Relaxed structures from a DFT study of interstitial O near the interface of ZrO2/SiO2 on Si(001)

They can include metastable forms and reference structures, such as a clean host or a free molecule. Learned potentials proposed many of the starting structures, and made any amorphous part.

A periodic cell (H4O131Si122Zr33, charge -2), relaxed in HSE06:
290
Lattice="10.8885 0 0 0 10.8885 0 1.0815 -0.3679 38.1182" pbc="T T T"
O 2.774 2.699 0.209
Si 3.941 3.842 0.292
O 8.285 8.272 0.343
Si 4.012 9.474 0.403
Si 1.564 1.645 0.46
Si 7.278 7.013 0.522
Si 9.522 9.332 0.508
Si 7.476 1.825 0.64
Si 9.154 3.571 0.704
Si 2.792 5.59 1.433
Si 0.281 8.109 1.627
Si 2.81 0.063 1.736
Si 5.607 2.809 1.681
Si 5.538 8.161 1.654
Si 8.42 0.067 1.825
Si 0.069 2.717 1.892
Si 8.321 5.421 1.874
Si 4.24 1.418 3.044
Si 1.527 4.218 2.987
Si 4.182 6.779 2.992
Si 6.929 9.552 3.031
Si 9.779 6.834 3.073
Si 1.481 9.533 3.072
Si 6.879 4.132 3.174
Si 9.733 1.319 3.281
Si 5.58 0.024 4.412
Si 2.866 2.805 4.368
Si 2.882 8.184 4.391
Si 8.326 8.178 4.382
Si 8.296 2.744 4.484
Si 0.187 5.477 4.456
Si 5.529 5.504 4.474
Si 0.213 -0.04 4.552
Si 1.559 1.418 5.801
Si 6.937 1.367 5.803
Si 4.199 4.111 5.807
Si 9.692 4.115 5.809
Si 1.535 6.844 5.793
Si 6.962 6.847 5.789
Si 4.235 9.542 5.785
Si 9.668 9.505 5.818
Si 8.317 0.011 7.144
Si 5.583 2.745 7.142
Si 2.9 0.04 7.164
Si 11.055 2.748 7.164
Si 2.869 5.488 7.162
Si 8.323 5.475 7.161
Si 5.612 8.204 7.162
Si 11.044 8.16 7.167
Si 4.266 1.394 8.537
Si 9.674 1.374 8.503
Si 1.518 4.132 8.52
Si 6.952 4.093 8.507
Si 4.249 6.825 8.519
Si 9.688 6.82 8.547
Si 1.519 9.543 8.502
Si 6.982 9.557 8.53
Si 11.015 -0.011 9.849
Si 5.648 0.041 9.888
Si 8.303 2.723 9.87
Si 2.911 2.797 9.861
Si 5.606 5.456 9.879
Si 11.047 5.459 9.904
Si 2.903 8.201 9.872
Si 8.326 8.189 9.902
Si 1.519 1.389 11.097
Si 9.643 4.094 11.222
Si 1.54 6.839 11.235
Si 6.949 6.82 11.245
Si 4.31 9.549 11.22
Si 6.985 1.374 11.308
Si 4.277 4.119 11.296
Si 9.668 9.549 11.29
Si 2.926 0.099 12.427
Si 11.022 2.666 12.462
Si 2.927 5.535 12.625
Si 8.297 5.466 12.604
Si 11.072 8.188 12.603
Si 8.294 -0.024 12.716
Si 5.64 2.746 12.683
Si 5.643 8.192 12.652
Si 1.499 4.054 13.735
Si 1.635 9.617 13.776
Si 4.243 1.325 13.95
Si 9.747 1.332 13.961
Si 9.695 6.822 13.95
Si 6.979 4.125 14.07
Si 4.225 6.931 14.078
Si 6.975 9.487 14.171
Si 2.597 2.535 15.097
Si 10.895 5.187 15.089
Si 0.531 0.198 15.193
Si 8.69 2.964 15.24
Si 3.258 8.795 15.242
Si 5.071 10.414 15.246
Si 5.825 5.78 15.351
Si 8.22 7.858 15.489
O 1.53 1.415 15.616
O 9.803 4.092 15.693
O 7.033 6.786 15.79
H 0.788 5.815 16.176
O 3.027 3.323 16.449
H 5.345 -0.046 16.648
O 8.171 2.19 16.585
O 11.199 10.284 16.608
O 2.494 8.705 16.721
O 5.101 5.426 16.764
O 8.907 8.111 16.968
Si 1.29 9.406 17.579
O 6.46 3.562 17.907
Si 2.57 3.401 18
O 10.031 5.955 18.04
Si 7.848 2.744 18.076
O 1.055 4.018 18.105
Si 5.308 4.665 18.168
Si 9.788 7.547 18.225
O 11.231 8.275 18.234
O 9.21 3.523 18.528
O 2.63 1.932 18.64
O 3.818 4.223 18.662
Si 10.493 4.534 18.689
O 1.961 10.298 18.747
O 7.438 1.576 19.09
O 5.957 5.574 19.332
Si 2.055 0.785 19.61
O 9.029 7.825 19.65
O 11.436 1.262 19.989
O 6.613 10.152 20.093
O 10.73 4.762 20.256
Si 7.501 0.606 20.378
O 9.096 0.305 20.537
O 2.935 0.629 20.946
Si 6.397 5.247 20.863
O 7.839 4.588 21.14
Si 10.367 1.059 21.16
Si 9.218 8.061 21.252
Zr 5.95 8.868 21.436
O 5.283 4.23 21.492
O 6.394 6.729 21.525
O 10.407 8.997 21.628
O 3.228 5.811 21.71
O 4.092 8.262 21.695
O 7.049 1.239 21.779
Zr 9.746 4.516 21.895
O 10.031 2.457 21.968
O 9.343 6.64 22.078
O 7.887 8.632 22.076
O 2.883 3.195 22.245
O 1.545 7.742 22.243
Si 3.892 4.441 22.252
O 10.996 0.306 22.449
Si 3.031 7.263 22.389
O 5.295 10.351 22.727
Zr 3.207 1.087 22.875
O 11.309 4.845 23.238
Zr 0.697 9.263 23.219
Zr 7.621 6.729 23.361
O 2.595 10.007 23.41
Zr 6.541 0.89 23.693
O 4.901 2.008 23.716
O 1.61 1.841 23.797
O 6.497 5.132 23.837
O 3.847 4.709 23.889
O 8.882 4.917 23.988
O 5.899 7.739 24.018
Zr 10.441 1.562 24.078
O 8.406 2.013 24.101
O 3.396 7.324 24.055
Zr 1.895 3.846 24.248
Zr 4.421 9.318 24.341
O 8.772 7.484 24.843
O 11.48 7.846 24.776
O 10.661 -0.24 24.87
Zr 10.438 6.033 24.861
Zr 7.526 3.661 25.041
Zr 5.053 6.03 25.002
O 6.258 10.165 25.064
O 3.766 0.355 25.275
O 11.016 3.115 25.34
O 1.387 5.502 25.59
O 6.567 1.706 25.682
O 2.749 3.036 25.949
O 5.643 4.096 25.876
Zr 4.601 2.253 26.106
Zr 2.141 7.344 26.141
O 3.716 8.761 26.191
O 6.694 6.332 26.373
O 3.777 6.055 26.561
O 9.747 6.042 26.732
O 8.621 9.766 26.658
O 8.053 3.77 26.934
Zr 8.329 7.614 26.854
Zr 6.785 -0.237 26.97
O 1.5 0.809 27.001
Zr 10.527 10.459 26.958
O 1.266 9.129 27.052
Zr 3.013 10.441 27.118
O 9.97 1.512 27.172
Zr 0.928 2.733 27.247
O 4.822 0.657 27.547
Zr 6.489 4.785 27.817
O 6.592 8.776 27.862
O 5.01 3.305 28.079
O 7.385 1.19 28.246
O 1.941 6.911 28.184
O 9.931 7.925 28.23
O 2.301 3.673 28.386
O 10.39 4.007 28.37
Zr 3.267 5.428 28.539
Zr 8.952 2.521 28.609
O 7.845 6.294 28.666
Zr 9.853 5.904 28.987
O 5.212 6.031 28.953
O 10.625 10.337 29.02
O 2.808 9.765 29.083
Zr 11.672 8.497 29.234
Zr 5.733 1.871 29.41
O 11.681 1.896 29.491
O 7.309 3.527 29.519
Zr 6.223 7.725 29.515
O 5.757 -0.029 30.038
O 3.754 1.569 29.951
O 11.066 6.843 30.228
Zr 2.276 2.922 30.369
O 2.876 4.988 30.392
O 9.201 1.875 30.482
Zr 3.951 10.441 30.561
O 4.809 8.49 30.705
Zr 10.864 0.466 30.795
O 7.677 7.987 30.762
O 9.457 4.72 31.048
O 11.574 9.335 31.129
O 5.835 2.654 31.395
Zr 7.884 3.276 31.671
O 1.009 3.802 31.745
O 1.849 0.94 31.758
O 3.426 3.327 32.223
Si 10.577 4.582 32.218
O 4.498 6.011 32.325
O 2.356 7.324 32.261
Si 7.848 8.341 32.325
O 9.867 0.117 32.504
Zr 2.609 5.288 32.518
O 3.251 9.803 32.488
Si 4.778 2.594 32.64
O 7.107 4.817 32.628
O 7.457 9.894 32.568
Zr 4.271 7.864 32.703
Zr 11.322 7.973 32.689
O 4.278 1.043 32.822
O 7.773 1.677 32.827
O 9.331 8.01 32.779
O 11.24 5.877 32.909
Si 2.777 0.385 32.994
Si 8.389 0.223 33.136
O 6.663 7.457 33.1
O 9.879 3.58 33.337
Si 6.828 5.918 33.769
O 5.394 3.13 34.025
O 2.109 0.509 34.436
O 3.03 5.255 34.452
O 11.808 8.556 34.523
O 8.221 5.991 34.568
O 4.101 7.694 34.661
O 8.349 0.034 34.76
Si 10.184 3.279 34.949
O 5.673 5.684 34.854
O 11.646 2.573 35.217
Si 4.141 6.165 35.217
O 3.565 2.276 35.546
O 8.892 2.467 35.457
Si 2.068 1.648 35.607
Si 5.162 2.627 35.555
O 6.304 1.467 35.694
O 10.161 4.695 35.703
Si 7.912 1.205 35.777
Si 9.168 5.973 35.843
O 10.101 7.253 35.866
Si 11.472 8.09 36.04
O 5.456 3.609 36.816
O 3.912 6.016 36.807
O 1.7 7.162 36.758
O 1.934 1.026 37.098
O 11.116 9.304 37.093
O 8.225 5.937 37.168
O 8.233 0.788 37.293
H 5.812 9.769 37.4
H 10.766 3.538 37.492
Si 2.934 6.885 37.859
O 3.83 8.257 37.958

A periodic cell (H8O261Si244Zr66), relaxed in HSE06:
579
Lattice="10.8885 10.8885 0 -10.8885 10.8885 0 1.0815 -0.3679 38.1182" pbc="T T T"
O -2.557 8.086 0.238
O -8.01 13.603 0.16
O 2.875 13.595 0.19
Si -1.425 9.25 0.293
Si -6.845 14.741 0.287
Si 4.06 14.711 0.307
O -2.499 19.043 0.27
Si -1.345 20.186 0.332
Si 1.609 1.728 0.422
Si 2.011 7.05 0.365
Si 4.135 9.367 0.449
Si 2.061 17.919 0.401
Si -3.684 6.954 0.525
Si -6.754 9.389 0.465
Si 1.634 12.577 0.46
Si -1.691 3.566 0.638
Si -3.36 12.691 0.607
Si 7.537 12.666 0.597
Si -3.586 17.876 0.573
Si -1.669 14.45 0.672
Si 0.261 8.142 1.565
Si -8.04 10.946 1.643
Si 0.3 19.019 1.588
Si 3.034 5.459 1.717
Si -2.398 10.896 1.74
Si 2.865 10.914 1.663
Si 5.7 13.646 1.684
Si -5.199 13.681 1.677
Si 3.065 16.325 1.749
Si -2.565 5.372 1.826
Si -5.235 8.184 1.787
Si 5.673 8.182 1.771
Si 8.518 10.91 1.765
Si 0.124 2.758 1.873
Si 0.139 13.62 1.894
Si -2.515 16.268 1.869
Si -1.085 6.785 3.016
Si -9.32 9.529 3.033
Si 1.546 9.517 3.028
Si 4.303 12.249 3.013
Si -6.596 12.272 2.998
Si 1.581 4.156 3.084
Si 4.361 6.789 3.135
Si -3.837 9.564 3.081
Si 7.064 9.564 3.08
Si 1.592 15.028 3.099
Si -1.046 17.679 3.05
Si -1.074 1.299 3.231
Si -3.944 4.091 3.186
Si -6.523 6.786 3.162
Si -1.087 12.161 3.221
Si -3.941 14.993 3.188
Si -7.948 8.182 4.422
Si -2.462 8.156 4.397
Si 2.935 8.175 4.408
Si -5.242 10.915 4.409
Si 5.659 10.903 4.42
Si -7.941 13.627 4.4
Si 2.957 13.612 4.41
Si -2.453 19.046 4.404
Si -2.517 2.705 4.472
Si 0.231 5.482 4.461
Si -10.605 10.829 4.524
Si 0.275 10.82 4.525
Si -2.52 13.585 4.462
Si 0.254 16.361 4.482
Si -5.221 5.453 4.567
Si -5.23 16.35 4.559
Si -1.135 4.089 5.803
Si 4.27 4.076 5.829
Si -3.809 6.826 5.832
Si 1.588 6.834 5.804
Si -6.579 9.539 5.792
Si -1.133 9.484 5.826
Si 4.305 9.531 5.787
Si -3.888 12.245 5.808
Si 1.625 12.247 5.814
Si 7.006 12.244 5.813
Si -9.26 12.256 5.813
Si -1.135 14.969 5.8
Si 4.275 14.958 5.835
Si -3.813 17.716 5.828
Si 1.598 17.726 5.818
Si -1.128 20.382 5.827
Si -2.508 10.876 7.141
Si 8.385 10.878 7.147
Si 0.233 2.721 7.159
Si -2.476 5.443 7.196
Si 2.927 5.464 7.164
Si 0.227 8.147 7.194
Si -5.205 8.184 7.166
Si 5.68 8.182 7.165
Si -7.917 10.901 7.188
Si 2.97 10.894 7.187
Si -5.234 13.611 7.167
Si 0.232 13.605 7.16
Si 5.659 13.607 7.173
Si -2.479 16.328 7.189
Si 2.936 16.351 7.171
Si 0.228 19.038 7.196
Si -1.153 1.357 8.506
Si -3.87 4.075 8.529
Si 1.578 4.107 8.519
Si -6.572 6.804 8.523
Si 4.311 6.802 8.519
Si -9.299 9.524 8.528
Si -3.843 9.539 8.532
Si 1.588 9.52 8.527
Si 7.044 9.539 8.53
Si -1.156 12.241 8.503
Si -3.873 14.964 8.525
Si 1.578 14.995 8.518
Si -1.126 6.8 8.569
Si -6.557 12.262 8.553
Si 4.33 12.258 8.553
Si -1.129 17.688 8.563
Si 2.968 2.777 9.868
Si -5.222 5.439 9.894
Si 0.226 5.433 9.917
Si 5.663 5.438 9.89
Si -7.919 8.175 9.888
Si -2.505 8.17 9.91
Si 2.968 8.173 9.889
Si 8.381 8.169 9.907
Si -5.179 10.905 9.899
Si 0.184 10.86 9.858
Si 5.71 10.903 9.9
Si 11.074 10.862 9.859
Si -2.525 13.588 9.883
Si 8.365 13.589 9.887
Si 2.968 13.664 9.867
Si 0.225 16.322 9.913
Si 1.575 1.373 11.106
Si 1.574 12.261 11.103
Si -1.188 4.079 11.23
Si 1.6 6.813 11.249
Si 7.001 6.809 11.249
Si -6.518 9.528 11.229
Si 4.37 9.526 11.229
Si -1.19 14.967 11.225
Si 1.599 17.702 11.246
Si 4.329 4.099 11.302
Si -3.885 6.809 11.252
Si -1.168 9.532 11.296
Si 9.72 9.532 11.293
Si -3.848 12.241 11.317
Si 7.04 12.24 11.318
Si 4.33 14.987 11.301
Si -7.907 10.968 12.434
Si 2.981 10.967 12.432
Si 0.186 2.647 12.467
Si 0.184 13.535 12.463
Si -2.538 5.456 12.608
Si 2.978 5.509 12.64
Si 0.232 8.165 12.609
Si -2.539 16.345 12.604
Si 2.977 16.398 12.637
Si 0.232 19.054 12.607
Si -5.194 8.173 12.665
Si 5.694 8.171 12.665
Si -2.546 10.843 12.728
Si 8.343 10.842 12.728
Si -5.2 13.612 12.69
Si 5.689 13.612 12.69
Si 1.541 4.038 13.741
Si 1.54 14.926 13.737
Si -9.21 9.598 13.771
Si 1.679 9.598 13.771
Si -1.148 6.812 13.964
Si -6.6 12.199 13.963
Si -1.095 12.207 13.959
Si 4.287 12.199 13.961
Si 9.793 12.205 13.96
Si -1.149 17.7 13.96
Si -6.626 6.917 14.082
Si 4.264 6.916 14.084
Si -3.867 15.007 14.057
Si 7.022 15.006 14.059
Si -3.873 9.473 14.183
Si 7.015 9.472 14.181
Si 2.628 2.514 15.105
Si 0.052 5.172 15.1
Si 2.627 13.403 15.101
Si 0.052 16.062 15.096
Si 0.57 0.177 15.189
Si -2.158 2.96 15.226
Si -7.601 8.774 15.25
Si 3.288 8.774 15.248
Si 0.57 11.067 15.187
Si -2.158 13.851 15.223
Si -5.781 10.397 15.261
Si 5.108 10.398 15.259
Si -5.026 5.762 15.352
Si 5.864 5.761 15.354
Si -2.638 7.841 15.502
Si 8.251 7.84 15.501
O 1.571 1.386 15.629
O 1.571 12.276 15.628
O -1.041 4.076 15.698
O -1.041 14.967 15.696
O -3.816 6.76 15.8
O 7.073 6.759 15.801
H 0.833 5.794 16.19
H 0.834 16.685 16.186
O 3.038 14.214 16.447
O 3.039 3.321 16.452
O 0.326 10.245 16.587
O -2.715 13.092 16.558
O 8.176 13.087 16.561
O 0.326 21.134 16.59
O 2.505 8.658 16.717
H -5.499 10.822 16.662
H 5.39 10.823 16.66
O 2.505 19.547 16.719
O 5.136 5.396 16.765
O 5.133 16.289 16.762
O -1.973 8.1 16.991
O -1.971 18.989 16.988
Si 1.298 9.367 17.563
Si 1.298 20.256 17.566
Si 2.578 3.391 18
O -0.848 5.935 18.043
Si 2.579 14.281 17.995
O -4.415 14.432 17.962
O 6.473 14.435 17.951
O -0.847 16.825 18.041
O 1.065 4.006 18.13
Si -3.022 13.616 18.057
Si 7.864 13.616 18.058
O 1.066 14.895 18.128
Si 5.315 4.647 18.175
Si -1.093 7.524 18.238
Si 5.314 15.536 18.17
Si -1.094 18.413 18.238
O 0.347 8.257 18.252
O 0.346 19.148 18.256
O -1.667 3.499 18.533
O -1.665 14.389 18.531
O -8.25 12.804 18.626
O 2.641 12.803 18.616
O 3.824 4.21 18.669
Si -0.391 4.516 18.694
O -8.915 10.27 18.725
O 1.971 10.271 18.721
O 3.824 15.098 18.665
Si -0.389 15.405 18.692
O -3.399 12.403 19.029
O 7.478 12.41 19.036
O -4.96 5.569 19.351
O 5.929 5.571 19.355
Si -8.842 11.651 19.571
Si 2.049 11.653 19.563
O -1.858 7.776 19.674
O -1.864 18.66 19.671
O 0.544 12.136 19.95
O 0.54 1.24 19.956
O -4.251 10.114 20.043
O 6.628 10.117 20.05
O -0.187 4.747 20.27
Si -3.363 11.459 20.324
Si 7.516 11.461 20.329
O -0.186 15.637 20.269
O -1.779 11.144 20.545
O 9.1 11.144 20.542
Si -4.534 5.206 20.873
O -7.969 11.485 20.916
O 2.924 11.485 20.906
Si -4.531 16.097 20.876
Si -0.514 1.026 21.136
Si -0.505 11.92 21.134
O -3.088 4.563 21.158
O -3.085 15.451 21.158
Si -1.701 8.01 21.276
Si -1.702 18.898 21.273
Zr -4.93 8.826 21.36
Zr 5.958 8.826 21.369
O -5.624 15.065 21.515
O 5.262 15.06 21.51
O -4.556 6.674 21.574
O 6.338 6.676 21.579
O -0.537 8.967 21.678
O -3.839 12.126 21.708
O 7.045 12.126 21.716
O -0.53 19.85 21.662
O 3.236 5.777 21.765
O 3.238 16.663 21.758
Zr -1.188 4.476 21.885
Zr -1.185 15.368 21.885
O -0.872 2.417 21.954
O -6.769 8.249 21.971
O 4.118 8.249 21.966
O -0.866 13.308 21.954
O -1.584 6.603 22.125
O -3.056 8.584 22.07
O 7.838 8.586 22.075
O -1.583 17.492 22.127
O 2.836 3.17 22.241
O 2.833 14.054 22.231
Si 3.878 4.386 22.282
O 1.53 7.699 22.259
Si 3.874 15.269 22.275
O 1.53 18.581 22.253
O 0.145 0.29 22.423
O 0.167 11.187 22.418
Si 3 7.201 22.475
Si 2.999 18.085 22.471
O -5.521 10.294 22.652
O 5.37 10.291 22.667
Zr -7.769 11.935 22.833
Zr 3.117 11.936 22.823
O 0.373 4.816 23.231
Zr 0.676 9.243 23.216
O 0.376 15.698 23.235
Zr 0.672 20.123 23.211
Zr -3.331 6.647 23.396
O -8.323 9.972 23.366
O 2.574 9.977 23.371
Zr -3.326 17.542 23.403
Zr -4.326 11.767 23.604
Zr 6.561 11.766 23.615
O -6.025 12.843 23.666
O 4.853 12.832 23.672
O 1.581 1.833 23.814
O 1.592 12.722 23.827
O 3.84 4.608 23.935
O -4.44 5.034 23.935
O 3.839 15.49 23.929
O -4.438 15.93 23.937
Zr -0.476 1.554 24.048
O -2.054 4.894 24.016
Zr -0.469 12.45 24.048
O -2.052 15.781 24.018
O 3.329 7.224 24.142
O -5.024 7.631 24.136
O 5.866 7.634 24.143
O -2.492 12.905 24.09
O 8.394 12.904 24.094
O 3.328 18.103 24.136
Zr 1.831 3.845 24.247
Zr -6.469 9.217 24.221
Zr 4.418 9.223 24.239
Zr 1.835 14.733 24.256
Zr -0.487 6.045 24.822
O 0.553 7.853 24.782
O -0.266 10.641 24.84
O 10.614 10.634 24.847
Zr -0.484 16.925 24.833
O 0.555 18.732 24.776
O -2.188 7.464 24.861
O -2.184 18.344 24.876
O -4.677 10.178 24.976
O 6.215 10.176 24.991
Zr 5.015 5.95 25.099
Zr -3.395 14.528 25.134
Zr 7.492 14.528 25.14
Zr 5.012 16.835 25.094
O -7.195 11.221 25.177
O 3.696 11.211 25.206
O 0.091 3.085 25.349
O 0.096 13.975 25.357
O 1.353 5.497 25.555
O -4.329 12.591 25.617
O 6.555 12.594 25.622
O 1.361 16.382 25.557
Zr -6.372 13.101 25.815
Zr 4.514 13.093 25.821
O 2.692 3.031 25.983
O 2.695 13.925 26
O -5.316 14.918 26.048
Zr 2.119 7.326 26.138
O -7.2 8.777 26.125
O 3.689 8.773 26.145
O 5.572 14.919 26.05
Zr 2.125 18.212 26.132
O -4.211 6.291 26.441
O 6.683 6.285 26.453
O 3.732 6.036 26.633
O -2.307 9.788 26.616
O 8.586 9.77 26.639
O 3.74 16.928 26.634
O -1.137 6.018 26.697
O -1.121 16.9 26.711
Zr -2.613 7.606 26.869
Zr 8.29 7.588 26.889
Zr -0.386 10.435 26.909
Zr 10.503 10.437 26.915
Zr -4.098 10.679 26.854
Zr 6.79 10.654 26.873
O 1.451 0.795 26.99
O -2.918 3.77 27.041
O 1.267 9.143 27.01
Zr -7.878 10.479 27.02
Zr 3.008 10.474 27.045
O 1.456 11.686 27.002
O -2.917 14.65 27.034
O 1.263 20.027 27.002
Zr 0.916 2.739 27.25
O -0.972 12.366 27.16
O 9.912 12.364 27.167
Zr 0.922 13.628 27.265
O -6.197 11.795 27.451
O 4.695 11.798 27.468
O 6.474 8.834 27.697
O -4.417 8.859 27.685
Zr -4.403 15.812 28.015
Zr 6.476 15.819 28.007
O -0.934 7.966 28.115
O -0.922 18.83 28.145
O 1.877 6.884 28.19
O 1.884 17.769 28.182
O -0.517 3.941 28.326
O -3.652 12.047 28.301
O 7.248 12.038 28.295
O -0.519 14.828 28.337
O 2.237 3.762 28.435
Zr -2.019 13.39 28.531
Zr 8.871 13.394 28.543
O 2.225 14.665 28.462
Zr 3.343 5.475 28.628
O -5.994 14.572 28.587
O 4.887 14.575 28.584
Zr 3.343 16.365 28.64
O -2.893 6.212 28.664
O -2.872 17.074 28.679
Zr -0.964 5.89 28.863
Zr -0.935 16.779 28.892
O -5.701 6.412 28.98
O 5.191 6.398 28.985
O -8.09 9.688 28.994
O 2.762 9.699 29.035
O 10.602 10.335 29.017
O -0.29 10.357 29
Zr 0.799 8.53 29.126
Zr 0.828 19.415 29.12
Zr -5.316 12.778 29.347
Zr 5.583 12.783 29.328
O 0.854 1.88 29.506
Zr -5.131 8.353 29.525
O 0.872 12.78 29.533
O 7.258 14.343 29.548
Zr 5.792 8.324 29.553
O -3.606 14.366 29.556
O -5.506 10.525 29.808
O 5.404 10.49 29.786
O -7.199 12.411 30.016
O 3.714 12.406 30.037
O 0.105 6.967 30.248
Zr 2.299 2.966 30.344
O 0.177 17.856 30.261
O 9.207 12.743 30.432
O -1.673 12.76 30.425
Zr 2.326 13.859 30.369
O 2.804 5.107 30.5
O 7.441 8.265 30.505
O 2.883 15.991 30.528
O -3.544 8.275 30.561
Zr -7.312 10.376 30.667
Zr 3.623 10.366 30.67
Zr -0.03 11.381 30.743
Zr 10.866 11.383 30.742
O -1.433 4.638 30.906
O 0.835 9.382 31.035
O -1.338 15.525 30.976
O 0.962 20.275 31.026
O -6.465 8.51 31.055
O 4.447 8.491 31.071
O -5.095 13.447 31.403
O 5.828 13.364 31.413
Zr -2.988 14.14 31.551
Zr 7.868 14.12 31.565
O 1.922 0.876 31.765
O 0.953 3.696 31.781
O 1.916 11.758 31.785
O 1.072 14.595 31.865
Si -0.406 4.501 32.125
Si -3.236 8.438 32.136
Si 7.796 8.467 32.063
O 3.406 3.384 32.238
O 3.514 14.271 32.241
Si -0.291 15.405 32.189
O -3.836 4.927 32.276
Zr 0.194 7.924 32.327
O -3.754 15.833 32.329
O -1.619 18.846 32.343
Zr 0.359 18.808 32.343
O 2.261 7.264 32.419
O -1.794 7.853 32.404
O -1.058 10.967 32.433
O 2.455 18.114 32.442
O 7.491 9.993 32.463
O 9.899 11.02 32.471
Zr 2.344 5.204 32.573
O 4.455 5.95 32.6
O -3.485 9.97 32.566
Si -6.128 13.523 32.667
Si 4.817 13.46 32.691
Zr 2.554 16.083 32.654
O 0.229 5.831 32.764
O 3.169 9.822 32.828
O -3.084 12.621 32.791
O 7.807 12.611 32.832
O 0.37 16.745 32.792
O -4.429 7.593 32.942
O 6.691 7.583 32.911
O -7.708 9.853 32.873
O -6.66 12.02 33.023
O 4.235 11.978 33.037
Zr 3.967 7.928 33.142
Zr -6.775 7.993 33.138
Si -2.506 11.158 33.116
Si 8.425 11.159 33.113
O 4.722 16.821 33.129
Si 2.722 11.344 33.151
Si -8.167 11.383 33.151
O -1.149 3.597 33.277
Si -4.53 5.935 33.29
Si 6.74 6.02 33.412
O -1.04 14.519 33.352
O 5.117 5.992 33.885
O 5.431 14.147 34.038
O -5.497 14.19 34.008
O 0.225 8.727 34.139
O 0.417 19.655 34.15
O 1.916 0.81 34.481
O 2.424 5.269 34.538
O 1.952 11.603 34.512
O 2.459 16.136 34.617
O -3.734 5.845 34.709
O 8.288 10.947 34.732
O -2.597 11.033 34.743
O -3.296 16.742 34.737
Si -0.911 3.444 34.927
O 3.275 7.699 34.988
Si -0.795 14.325 34.987
O 3.558 18.505 35.01
O 0.623 2.907 35.274
O 0.69 13.692 35.326
O 3.484 2.544 35.526
O -1.294 4.906 35.49
O -1.691 7.468 35.459
O 3.522 13.349 35.544
O 8.816 13.375 35.468
O -2.057 13.468 35.492
Si -5.781 13.704 35.546
O -1.414 18.386 35.542
Si 1.956 1.964 35.628
Si 2.375 6.484 35.606
Si -0.193 8.129 35.568
Si 5.139 13.631 35.572
O -0.972 15.8 35.618
Si 0.042 19.118 35.615
Si -2.442 6.053 35.683
O 6.234 12.42 35.717
O -4.655 12.516 35.707
Si 2.006 12.749 35.665
Si 2.571 17.367 35.654
Si 7.845 12.107 35.764
Si -3.044 12.2 35.765
Si -2.1 16.958 35.792
O 0.853 6.946 35.904
O 1.128 17.998 36.007
O -0.102 9.2 36.814
O 5.46 14.635 36.818
O -5.465 14.705 36.802
O 0.034 20.182 36.869
O 1.879 1.266 37.091
O 2.84 5.93 37.062
O 1.929 12.053 37.125
O 2.99 16.759 37.103
O -3.049 5.986 37.188
O -2.841 16.867 37.226
O -2.713 11.719 37.261
O 8.187 11.652 37.266
H -0.135 3.627 37.426
H -5.016 9.59 37.376
H 5.857 9.586 37.361
H -0.092 14.496 37.466
O -6.755 7.891 38.107
O 4.134 7.872 38.08
